Simulation summary

We ran PBEsol on rescaled r2SCAN geometries on a free-standing 0.22 nm thick (0001) film of NbSi2 [P6222] (1 atomic layer, 300 K, current along [11-20]) (remark: not checked against measurements; another spin state competes) and found that its ballistic conductance normalised to width is 5.54 G₀/nm, its specific ballistic conductance Gb/A is 1.96 ×10¹⁵ S/m², its ratio of ballistic conductance per cross-sectional area to that of the bulk is 5.45, its conductivity ratio σ/σ_bulk assuming equal, constant relaxation times is 8.37 and its relative contribution of the majority spin channel to the total ballistic conductance is 52 %. When the transition state in the aqueous oxidation of the Ge-Si bond of Ge(SiH3)3-SiH3 (a cluster model of SiGe) by H2O2 (3 further explicit waters, etchant at 1 mol/L, one-step oxidation; at this point: Ge-O forms, Si-O forms, Ge-Si breaks, O-O breaks and 3 H transfers) is calculated with ωB97M-V/SMD//B3LYP-D4, the Ge-Si Wiberg bond order (bond to the leaving group) is 0.47, the net atomic charge of the germanium centre from intrinsic atomic orbitals is -0.42 e, the IAO partial charge of the leaving silicon atom is 0.79 e and the WBI of the forming Ge–O bond is 0.09. We ran r2SCAN on an As dangling bond (backed by one Al, one Ga and one In) near the interface of Al2O3 on As-terminated In0.5Ga0.5As(001) (1.0 Å into the In0.5Ga0.5As from interface 2, the lower As-terminated (001) face of In0.5Ga0.5As against Al2O3, total charge 0, reaction: As• + H2 → As-H + H) (remark: one path at one site in one model; the released atom ends up bonded, not free; the end is hardly a minimum; only H's modes are counted, with one too many at the saddle; not checked against measurements) and found that its ZPE correction to the forward barrier (H) is -0.083 eV, its zero-point energy contribution to the forward reaction barrier for deuterium is -0.059 eV, its change in reverse barrier height due to zero-point energy, H case is -0.067 eV, its zero-point energy correction to the reverse barrier for deuterium is -0.047 eV, its ZPE correction to the reaction energy (H) is -0.017 eV and its ΔZPE of reaction for D is -0.012 eV. We ran RPBE on Mo on the Ru site in CsCl-type ruthenium aluminide (remark: not checked against measurements) and found that its isotropic elastic dipole (positive for lattice expansion) is 4.7 eV. We ran r2SCAN+rVV10 on the reaction O-H* + Hf(MeCp)2Me(OMe) → O-Hf(MeCp)2Me* + MeOH (Hf(MeCp)2Me(OMe) = methoxo(methyl)bis(methylcyclopentadienyl)hafnium) on a-TiO₂ (4.1 OH/nm²) (1.46 nm² cell) (remark: one patch of a glass that a learned potential made) and found that its dTS(H–O) of the bond formed in the reaction is 1.23 Å, its dTS(Hf–O) of the bond formed in the reaction is 2.61 Å, its O–H separation at the saddle point for the bond that breaks is 1.16 Å, its Hf–O separation at the saddle point for the bond that breaks is 2.10 Å, its lower bound on the magnitude of the imaginary vibrational frequency at the transition state is 447 1/cm and its zero-point correction to the activation energy measured from the separated reactants is -0.01 eV. When vacant O site near the boundary between non-crystalline HfO₂ and non-crystalline InGaZn₄O₇ (6.7 Å into the amorphous InGaZn4O7 from interface 1, total charge 0, reaction: the O vacancy + H2 → 2 H on its cations) is calculated with r2SCAN + harmonic transition-state theory (remark: one path at one site in one model; only H's modes are counted; no tunnelling; not checked against measurements), the ratio of forward rate constants for H and D, kf(H)/kf(D), at 125 °C is 3.6, the ratio of forward rate constants for H and D, kf(H)/kf(D), at 400 °C is 2.6, the reverse-rate isotope ratio, H over D, at T = 125 °C is 2.4 and the reverse-rate isotope ratio, H over D, at T = 400 °C is 1.8. We ran r2SCAN on a Ga atom (bonded to 4 O; 3.51 Å from the defect) at an O vacancy (charge 0; the missing O was bonded to 1 In, 1 Ga and 1 Zn; nearest metals Ga at 1.6 Å, Zn at 1.8 Å, In at 2.0 Å, Zn at 3.4 Å and Ga at 3.5 Å) in amorphous phase of In-Ga-Zn-O with 1:2:1 cation stoichiometry (remark: not checked against measurements; a learned potential made the glass; with the core hole its sign may differ) and found that its initial-state Ga 1s core-level binding energy shift relative to the Ga average in the defect-free film is 0.16 eV and its defect-induced initial-state shift in the Ga 1s binding energy of the same atom is 0.06 eV. We ran ωB97M-V//ωB97X-D3(BJ) on the gas-phase dissociation SnF4(PMe3) → SnF3(PMe3) + F (remark: not checked against measurements) and found that its BDE at 0 K is 4.87 eV. When the gas-phase DEA reaction PH₂(NCO) + e⁻ → PH(NCO) + H⁻ is calculated with CCSD(T)//ωB97X-D3(BJ) (remark: not checked against measurements), the thermochemical reaction threshold ΔE(0 K) is 2.52 eV. We ran r2SCAN+rVV10 on polar Pca2₁ HfO₂ containing Al on 18.8% of cation sites together with compensating O-site vacancies on 4.69% of O sites (stress-free, one quasi-random Hf26Al6O61 cell, uniform polarization reversal with oxygen crossing the cation planes, through Pbcm) (remark: the polar phase is strongly distorted) and found that its mean anion shift relative to the cation sublattice is 0.900 Å and its anion effective charge Z_eff averaged over its displacement is -2.01 e. We ran HSE06-D3//r2SCAN+rVV10 on O₃ adsorbed on α-cristobalite SiO₂(101) with 2.4 –OSi(CH3)3 and 2.4 –OH per nm² (coverage 0.61 per nm², reacted: CH3O3 (with CH3 from the surface, on Si), 1 O-O bond opened and 1 O-O bond formed) (remark: not checked against measurements; one of several forms of this termination; other products may be lower) and found that its reactive adsorption energy from the gas (negative if exothermic) is -3.13 eV. When the aqueous cleavage of the Si-Cl bond of Si(SiH3)3-Cl (a cluster model of silicon after a halogen's etch) by F⁻ (3 further explicit waters, etchant at 1 mol/L, associative path) is calculated with r2SCAN-D4/SMD//B3LYP-D4 (remark: this method missed its lab check; no saddle was found, so a constrained structure stands in for it; in ωB97M-V/SMD it lies below a neighboring minimum, so is no barrier from that side), the Gibbs free energy of the first transition state (Si-F bond formation) relative to the separated reactants at 25 °C is 29.5 kJ mol⁻¹. When Mn substituting for Al at the Σ5 (310)[001] symmetric tilt grain boundary in CsCl-type RhAl (one solute atom per 0.84 nm²) is calculated with RPBE (remark: not checked against measurements), the solute-induced change in the work of separation per solute atom in the Rice-Wang model, solute staying where cleavage leaves it (negative = embrittling) is 0.07 eV. When the gas-phase reaction RhF → Rh + F is calculated with CCSD(T)//PBE0-D3(BJ) (remark: not checked against measurements; spin-orbit coupling is treated only roughly; a ground state's spin is unsure; the program warned about an electronic state), the bond strength as the dissociation enthalpy at T = 298 K is 425.9 kJ mol⁻¹. When the replacement of H₂O by F⁻ in aqueous [MoF₅(H₂O)]²⁻ to form [MoF₆]³⁻ is calculated with ωB97M-V/C-PCM//B3LYP-D4 with no outer waters (remark: the same calculation in ωB97M-V/SMD missed its lab check), the log K for binding at 25 °C is 7.5. We ran r2SCAN-D4//ωB97X-D3(BJ) on the gas-phase dissociation InMe(NH2) → InMe + NH2 (remark: not checked against measurements) and found that its BDE at 0 K is 1.67 eV. When gaseous Si(NsBu2)⁺ (singlet, cation of: (di-sec-butylamido)silicon) is calculated with ωB97X-D3(BJ), the silicon–nitrogen distance is 1.652 Å. We ran LAK on r2SCAN geometries on an O atom (bonded to 3 In and 1 Zn; 3.40 Å from the defect) at an O vacancy holding two H (charge 0; as two H on metals; the missing O was bonded to 2 In and 1 Zn; nearest metals In at 2.0 Å, In at 2.1 Å, Zn at 2.2 Å, Ga at 2.9 Å and Zn at 3.3 Å) in amorphous InGaZnO₄ cooled from the melt at 3 K/ps (remark: such values missed their lab check; a learned potential made the glass) and found that its C_Q(¹⁷O) is -2.55 MHz. When the gas-phase reaction Si(NEt2)4 → SiH(NEt2)3 + EtN=CHMe is calculated with PBE0-D3(BJ), the magnitude of the imaginary frequency at the transition state is 558 1/cm, the RTS(C-H) for bond breaking is 1.427 Å, the RTS(Si-N) for bond breaking is 2.281 Å and the dTS(Si-H), forming bond is 1.635 Å. We ran HSE06 on r2SCAN geometries on an O atom (bonded to 2 In and 1 Ga; 3.31 Å from the defect) at interstitial H (charge -1; as H on metal; nearest metals In at 1.9 Å, In at 2.1 Å, In at 2.9 Å, In at 3.0 Å and Zn at 3.4 Å) in amorphous In-Ga-Zn oxide (In:Ga:Zn = 4:1:1) (remark: such values missed their lab check; a learned potential made the glass; usually not the lowest form at this charge) and found that its C_Q(¹⁷O) is 5.47 MHz. We ran PBE0-D3(BJ)//ωB97X-D3(BJ) on dissociative ionization of gaseous POF₃ into POF₂ + F⁺ + 2 e⁻ by electron impact (remark: not checked against measurements) and found that its thermochemical reaction threshold ΔE(0 K) is 23.27 eV. We ran HSE06 (partly with r2SCAN force constants) + T-matrix and Boltzmann transport on Ti on Ga's site in β-Ga2O3 [C2/m] (octahedral Ga site, charge +1, no free-carrier scattering, 1e20 defects/cm³, 300 K, relaxation-time approximation) (remark: the same calculation in r2SCAN missed its lab check on dopants that give free carriers; the defect's scattering is probably a little low; the change in the bonds probably reaches beyond the atoms calculated) and found that its frequency at which the cumulative κL reaches 50% of its total is 2.2 THz and its phonon mean free path at 50% cumulative thermal conductivity is 76 nm. When the reaction SiMe(NMe2)3 → SiMe(NMe2)2* + NMe2* (SiMe(NMe2)3 = tris(dimethylamino)(methyl)silane) on a-HfO₂ (6.7 OH/nm²) (1.19 nm² cell) is calculated with HSE06-D3(BJ)//r2SCAN+rVV10 (remark: not checked against measurements; one patch of a glass that a learned potential made; other bonds change too), the reaction energy to the adsorbed products, relative to the separated reactants is -1.11 eV. We ran rev-vdW-DF2 on Co(CH3CH(CH3)NC(CH2)NCH(CH3)CH3)(iPr-amd) adsorbed on Si-terminated CoSi2(111) (iPr-amd: N,N'-diisopropylacetamidinate) and found that its maximum C-N bond length within the adsorbate is 1.52 Å and its maximum Co-N bond length within the adsorbate is 2.13 Å. When Ir adatom on freestanding 1H-MoS₂ (monolayer) with one Mo atom substituted by Nb (where it lands, in a periodic sheet of 81 atoms) is calculated with HSE06+rVV10 on r2SCAN+rVV10 geometries, the HOMO energy referenced to vacuum at the atom-bearing face is -5.95 eV and the E_LUMO vs. vacuum level on the side with the atom is -4.63 eV. When slip by 1/2[1-10] on (111) in InP [F-43m] (in the shuffle set, with 10×10²⁰ free electrons per cm³) is calculated with LDA on r2SCAN geometries (remark: not checked against measurements), the γus (normal and lateral relaxation) is 532 mJ/m². We ran ωB97M-V//ωB97X-D3(BJ) on the gas-phase ligand exchange Mo(N(CH3)2)4 + Al(CH3)2Cl → Mo(N(CH3)2)3Cl + Al(N(CH3)2)(CH3)2 (remark: not checked against measurements) and found that its enthalpy change of the reaction at 298 K is 8.4 kJ mol⁻¹, its free enthalpy of reaction ΔrG at 100 °C and 1 bar is 4.7 kJ mol⁻¹, its free enthalpy of reaction ΔrG at 200 °C and 1 bar is 3.4 kJ mol⁻¹, its free enthalpy of reaction ΔrG at 300 °C and 1 bar is 2.2 kJ mol⁻¹ and its free enthalpy of reaction ΔrG at 400 °C and 1 bar is 0.9 kJ mol⁻¹. We ran HSE06 on r2SCAN geometries on an O atom (bonded to 3 Ga at 1.84 to 1.92 Å) in amorphous ternary oxide containing gallium and zinc in a mole ratio of 5 to 1 (defect-free, quenched sample 2) (remark: such values missed their lab check; a learned potential made the glass) and found that its C_Q(¹⁷O) is 5.48 MHz. We ran r2SCAN + harmonic transition-state theory on a Ge dangling bond (backed by three O) near the interface of GeO2 on Ge(111) (5.9 Å into the amorphous GeO2 from interface 2, total charge 0, reaction: Ge• + H2 → Ge-H + H) (remark: one path at one site in one model; only H's modes are counted; no tunnelling; not checked against measurements) and found that its ratio of forward rate constants for H and D, kf(H)/kf(D), at 125 °C is 4.1, its ratio of forward rate constants for H and D, kf(H)/kf(D), at 400 °C is 2.7, its reverse-rate isotope ratio, H over D, at T = 125 °C is 1.7 and its reverse-rate isotope ratio, H over D, at T = 400 °C is 1.6. When B on the Al site in cubic aluminum antimonide (neutral, 1e20 defects/cm³) is calculated with HSE06 (partly with r2SCAN force constants) + T-matrix and Boltzmann transport (remark: the same calculation in r2SCAN missed its lab check), the mean phonon scattering rate at 0.5 THz due solely to defect-induced IFC changes is 0.020 ns⁻¹, the mean phonon scattering rate at 1 THz due solely to defect-induced IFC changes is 0.43 ns⁻¹, the mean phonon scattering rate at 1.5 THz due solely to defect-induced IFC changes is 4.7 ns⁻¹, the mean phonon scattering rate at 2 THz due solely to defect-induced IFC changes is 27 ns⁻¹ and the mean phonon scattering rate at 3 THz due solely to defect-induced IFC changes is 77 ns⁻¹. We ran scalar-relativistic PBE0 on the C–Hg pair (neutral atoms, isolated) (lowest electronic state found, head-on collision, by centre-of-mass energy) (remark: not checked against measurements) and found that its minimum internuclear distance at a collision energy of 1 eV is 1.667 Å, its minimum internuclear distance at a collision energy of 3 eV is 1.544 Å, its minimum internuclear distance at a collision energy of 10 eV is 1.344 Å, its minimum internuclear distance at a collision energy of 30 eV is 1.125 Å, its minimum internuclear distance at a collision energy of 100 eV is 0.875 Å and its minimum internuclear distance at a collision energy of 300 eV is 0.666 Å. We ran ωB97M-V//ωB97X-D3(BJ) on the gas-phase dissociative electron attachment e⁻ + RuCpEt(CO) → RuCpEt⁻ + CO (remark: not checked against measurements; far from the other functionals) and found that its thermochemical reaction threshold ΔE(0 K) is 1.63 eV.